First-principles data

Within r2SCAN meta-GGA, YPt4Ga6 (P-6m2, hexagonal) is found to have an average volume per atom of 16.9 Å^3/atom. Within r2SCAN+rVV10, KSrHgI5 (C2/c, monoclinic) is found to have a calculated lowest direct energy gap with spin–orbit effects of 2.12 eV. KNaThCl6 (P-31c, trigonal) was studied in r2SCAN+rVV10, where its m*_DOS (electrons) equals 38 m_0, its CB effective density of states at 300 K equals 5.9e+21 cm⁻³, its spacing of the two lowest CBs equals 0.00 eV, its mh* equals 16 m_0, its density-of-states mass md* for holes equals 23 m_0 and its effective valence band density of states (300 K) equals 2.8e+21 cm⁻³. Cs2Rb3TlBr6 (C2/m) was studied in r2SCAN+rVV10, where its m*_DOS (electrons) equals 0.95 m_0, its CB effective density of states at 300 K equals 2.3e+19 cm⁻³, its spacing of the two lowest CBs equals 0.46 eV, its mh* equals 6.6 m_0, its density-of-states mass md* for holes equals 8.6 m_0 and its effective valence band density of states (300 K) equals 6.3e+20 cm⁻³. Ba2Rh5Ga4 (Fmmm, orthorhombic) was studied in r2SCAN meta-GGA, where its unscreened free-electron (Drude) plasma energy equals 2.96 eV, its smallest principal Drude plasma energy ħω_p equals 2.19 eV, its lowest bulk plasmon energy equals 12.10 eV, its Q_LSP (−ε′/ε″) at 633 nm equals 0.11, its solar absorptivity of the opaque material equals 43 % and its visible light transmission (VLT) through a 10 nm film equals 35 %. Within r2SCAN meta-GGA, Sc4Au3Zn (R-3m, rhombohedral) is found to have a zinc electric field gradient (Vzz) of -1.12 ×10²¹ V/m², an asymmetry parameter of the electric field gradient at Zn of 0.00, a magnitude of the Zn quadrupole coupling constant of 3.32 MHz and a highest nuclear quadrupole resonance frequency of zinc of 0.995 MHz. Cr3Ni (Pm-3n, cubic) was studied in r2SCAN meta-GGA, where its calculated band-gap energy equals 0.00 eV. TlNiUTe3 (Cmcm) was studied in HSE06 hybrid DFT, where its calculated direct band gap equals 1.22 eV. SrMn3(CO3)4 (R32, rhombohedral) was studied in r2SCAN+U, where its density ρ equals 3.59 g/cc. Y4PTe2S (P2/m, monoclinic) was studied in r2SCAN+rVV10, where its occupied Te 5p band center relative to the Fermi level equals -4.02 eV, its electron occupation of the 3p subshell per sulfur atom equals 4.6 and its occupied S 3p band center relative to the Fermi level equals -5.47 eV. CaPt3In6 (P21/m) was studied in r2SCAN meta-GGA, where its mean Bader basin volume V_Bader of Ca equals 14.0 Å³, its mean Bader basin volume V_Bader of Pt equals 26.3 Å³ and its mean Bader basin volume V_Bader of In equals 21.1 Å³. Ba2MgZnBi4 (I-4m2, tetragonal) was studied in r2SCAN+rVV10, where its λ_dip (reflectance) equals 720 nm and its reflectance at the dip equals 24 %. Within r2SCAN+U, Fe2(O2)F5 (Imma, orthorhombic) is found to have an oxygen electric field gradient (Vzz) of 17.5 ×10²¹ V/m², an asymmetry parameter of the electric field gradient at O of 0.31, a magnitude of the O quadrupole coupling constant of 10.8 MHz and a highest nuclear quadrupole resonance frequency of oxygen of 3.19 MHz. Within r2SCAN meta-GGA, LaScPt2 (R-3m, rhombohedral) is found to have a formation energy per atom of -1.21 eV atom⁻¹. Within r2SCAN+rVV10, C10H24N2O4 (C2/m) is found to have an electron band mass of 6.60 m_0. Within r2SCAN meta-GGA, Na2ScSbS4 (Imma, orthorhombic) is found to have an effective hole mass along the crystallographic c axis of 0.35 m_0, a hole effective mass along a of 0.72 m_0 and a hole effective mass along the b axis of 1.1 m_0. Ta2NiAs (Amm2, orthorhombic) was studied in r2SCAN meta-GGA, where its reflectance at 450 nm equals 48 %, its reflectance at 550 nm equals 52 %, its reflectance at 633 nm equals 52 % and its reflectance at 650 nm equals 52 %. Ba2AlPaS6 (Fm-3m) was studied in r2SCAN+rVV10, where its m*_DOS (electrons) equals 22 m_0, its CB effective density of states at 300 K equals 2.6e+21 cm⁻³, its spacing of the two lowest CBs equals 0.07 eV, its mh* equals 0.75 m_0, its density-of-states mass md* for holes equals 2.5 m_0 and its effective valence band density of states (300 K) equals 9.7e+19 cm⁻³. Within r2SCAN meta-GGA, SrCuZnGa2 (I-4m2, tetragonal) is found to have a B0 of 65 GPa. BiCoSbO6 (P4_2nm, tetragonal) was studied in HSE06 hybrid DFT, where its magnitude of the largest Co magnetic moment within atomic spheres equals 2.63 Bohr magnetons. Within r2SCAN+rVV10, ordered HgSe0.5S0.5 (P3m1, trigonal) is found to have a solar absorptivity of the opaque material of 73 %, a visible light transmission (VLT) through a 10 nm film of 59 %, a width of the energy range where the principal components of Re ε differ in sign of 0.00 eV and a ⟨ε2^inter⟩ (800–2500 nm) of 3.3. AmTc2O8 (P-3m1, trigonal) was studied in r2SCAN+rVV10, where its bulk resistivity times mean free path along the axis where the product is largest equals 457 ×10⁻¹⁶ Ω m² and its current spin polarisation P equals 100 %. Within r2SCAN meta-GGA, LaNiIn2 (Cmcm, orthorhombic) is found to have an unscreened free-electron (Drude) plasma energy of 3.36 eV, a smallest principal Drude plasma energy ħω_p of 3.14 eV, a lowest bulk plasmon energy of 12.20 eV, a Q_LSP (−ε′/ε″) at 633 nm of 0.03, a solar absorptivity of the opaque material of 43 % and a visible light transmission (VLT) through a 10 nm film of 24 %. AlB2-type CaSi2 (P6/mmm) was studied in r2SCAN meta-GGA, where its λ_dip (reflectance) equals 460 nm and its reflectance at the dip equals 21 %.